First-principles data

formula	symmetry	case	theory	remark	result
zinc blende ZnTe	-	Rh on the Zn site, chemical potentials referenced to the elemental phases	r2SCAN+rVV10 with HSE06 band edges	not checked against measurements	defect formation energy E^f for a mid-gap Fermi level 1.99 eV; preferred defect charge q with the electron chemical potential at mid-gap 0.00 e
orthorhombic Ta₂Bi₂SrO₉	Cmc2₁	B on the O site, Wyckoff position 8b, coordinated by 1 Ta at an average distance of 1.89 Å, chemical potentials referenced to the elemental phases (Δμ_i = 0)	r2SCAN with HSE06 band edges	an unsure finite-size correction; a lower state may be missing; not checked against measurements	defect formation energy E^f for a mid-gap Fermi level -2.24 eV; preferred defect charge q with the electron chemical potential at mid-gap 5 e
ordered Hf₀.₅Zr₀.₅O₂	P1̄	Cr interstitial defect, ordered alloy, chemical potentials referenced to the elemental phases	rev-vdW-DF2 with HSE06 band edges	a lower state may be missing; not checked against measurements	defect formation energy E^f for a mid-gap Fermi level 1.62 eV; preferred defect charge q with the electron chemical potential at mid-gap 2 e
Al₂MgO₄ spinel	Fd3̄m	Ni interstitial defect, chemical potentials referenced to the elemental phases	HSE06	a lower state may be missing; a hybrid suits this metal reservoir poorly; not checked against measurements	defect formation energy E^f for a mid-gap Fermi level 3.92 eV; preferred defect charge q with the electron chemical potential at mid-gap 2 e; E_f(q = +3, E_F = E_VBM) -3.41 eV; E_f(q = +2, E_F = E_VBM) -3.26 eV; E_f(q = +1, E_F = E_VBM) 0.69 eV; E_f(q = 0, E_F = E_VBM) 6.00 eV
Ge4Se3S	P-1	interstitial Li, an ordered alloy, with the pure elements as reservoirs	HSE06	a lower state may be missing; not checked against measurements	defect formation energy E^f for a mid-gap Fermi level -0.79 eV; preferred defect charge q with the electron chemical potential at mid-gap 1 e; E_f(q = +1, E_F = E_VBM) -1.52 eV
ordered Sc₀.₁₂₅Al₀.₈₇₅N	Cm	Pb on the Sc site, ordered alloy, chemical potentials referenced to the elemental phases	rev-vdW-DF2 with HSE06 band edges	not checked against measurements	defect formation energy E^f for a mid-gap Fermi level 6.12 eV; preferred defect charge q with the electron chemical potential at mid-gap 1 e
ordered Ga₀.₈₇₅Al₀.₁₂₅As	F4̄3m	Gd on the Al site, ordered alloy, chemical potentials referenced to the elemental phases	rev-vdW-DF2 with HSE06 band edges	the guest's 4f shell is frozen; not checked against measurements	defect formation energy E^f for a mid-gap Fermi level 0.47 eV; preferred defect charge q with the electron chemical potential at mid-gap 0.00 e
ordered Ga₀.₂₅Al₀.₇₅P	P4̄3m	In on the Ga site, ordered alloy, chemical potentials referenced to the elemental phases	rev-vdW-DF2 with HSE06 band edges	not checked against measurements	defect formation energy E^f for a mid-gap Fermi level 0.56 eV; preferred defect charge q with the electron chemical potential at mid-gap 0.00 e
BiSbTe₃	P2/m	Cu on the Bi site, ordered alloy, chemical potentials referenced to the elemental phases	HSE06	an unsure finite-size correction; not checked against measurements	defect formation energy E^f for a mid-gap Fermi level 0.28 eV; preferred defect charge q with the electron chemical potential at mid-gap -2 e; E_f(q = -2, E_F = E_VBM) 0.92 eV
MgZnSe2	P-4m2	Au on Mg's site, an ordered alloy, with the pure elements as reservoirs	HSE06	a lower state may be missing; not checked against measurements	defect formation energy E^f for a mid-gap Fermi level 3.47 eV; preferred defect charge q with the electron chemical potential at mid-gap -1 e; E_f(q = +1, E_F = E_VBM) 3.45 eV; E_f(q = 0, E_F = E_VBM) 3.84 eV; E_f(q = -1, E_F = E_VBM) 4.94 eV